First-principles data

Q: What does r²SCAN give for Zr on Hf's site next to a vacancy of O in monoclinic HfO2 (P21/c) (on the O site with 4 Hf neighbours at a mean 2.20 Å, net spin 1 μB at charge +1 and 0 μB at charge 0, in a metastable form at charge +1) (remark: such barriers missed their lab check, and real ones can be far lower)?
A: The height of the crossing point above the initial-state minimum in the configuration coordinate diagram, electron capture at q = +1 is 0.18 eV and the nonradiative electron capture barrier in the Marcus approximation, charge state +1 before capture is 0.16 eV.